We ran DFT-r2SCAN on cubic Ag7As (space group Fm-3m, cubic) and found that its average atomic basin volume of silver from Bader analysis is 17.2 Å3 and its average atomic basin volume of arsenic from Bader analysis is 19.3 Å3. When tetragonal Sr2NiSbO6 (space group I4/m, tetragonal) is calculated with r²SCAN+U, the shortest Ni–O bond length is 1.91 Å, the shortest Sb–O bond length is 1.96 Å and the shortest Sr–O bond length is 2.59 Å. We ran r²SCAN shifted to the HSE06 gap on CsKFe4S6 (space group Amm2) and found that its refractive index na at 589 nm is 2.93, its refractive index along the b axis at 589 nm is 2.84 and its refractive index along the c axis at 589 nm is 2.30. We ran DFT-r2SCAN on rhombohedral La4Ti3O12 (space group R-3, rhombohedral) and found that its first-order pressure coefficient of the electronic gap is -1.3 meV/GPa, its calculated hydrostatic deformation potential of the gap (dE_g/dlnV) is 0.21 eV, its calculated derivative of the smallest direct gap with respect to ln V is 0.21 eV and its inverse volume compressibility is 163 GPa. We ran DFT-r2SCAN on La6CoSn2 (space group Fm-3m) and found that its formation enthalpy is -0.5 eV per atom. When cubic Ra2CrNbO6 (space group Fm-3m, cubic) is calculated with r²SCAN+U, the n-type DOS effective mass is 2.0 m₀, the NC (300 K) is 6.9e+19 cm⁻³, the gap to the next-higher conduction band in the same spin channel is 0.03 eV, the valence-band hole effective mass is 3.7 m₀, the density of states effective mass of holes is 4.5 m₀ and the effective DOS Nv (T = 300 K) is 2.4e+20 cm⁻³. When Ru2Rh (space group C2/m) is calculated with DFT-r2SCAN, the 4d-projected electron count per Ru site in the occupied bands is 7.1, the EF-referenced center of mass of the occupied Ru 4d partial DOS is -3.29 eV, the 4d-projected electron count per Rh site in the occupied bands is 8.1 and the EF-referenced center of mass of the occupied Rh 4d partial DOS is -3.47 eV. When orthorhombic LaY2PdPt2Sn3 (space group Amm2, orthorhombic) is calculated with DFT-r2SCAN, the 5p-projected electron count per Sn site in the occupied bands is 2.8 and the EF-referenced center of mass of the occupied Sn 5p partial DOS is -3.00 eV. When cubic Fr2RbCuF6 (space group Fm-3m, cubic) is calculated with DFT-r2SCAN, the shortest Cu–F bond length is 1.90 Å, the shortest Rb–F bond length is 2.70 Å and the shortest Fr–F bond length is 3.28 Å. When tetragonal CaMg2Ga2 (space group I4/mmm, tetragonal) is calculated with DFT-r2SCAN, the average atomic basin volume of calcium from Bader analysis is 15.8 Å3, the average atomic basin volume of magnesium from Bader analysis is 8.4 Å3 and the average atomic basin volume of gallium from Bader analysis is 40.0 Å3. When TlPdF6 (space group P-1) is calculated with DFT-r2SCAN, the E_above_hull is 44 meV atom⁻¹, the cohesive energy Ec is 3.13 eV per atom, the crystallographic density Dx is 6.23 g/cm³ and the formation energy per atom including spin-orbit coupling is -1.686 eV per atom. When C15H19N (space group P-1) is calculated with r²SCAN+rVV10 shifted to the HSE06 gap, the n (λ = 589 nm, E at 33° to b) is 1.61, the refractive index n at 46° from [100] (λ = 589 nm) is 1.75 and the refractive index at 37° from [001] at a wavelength of 589 nm is 1.84.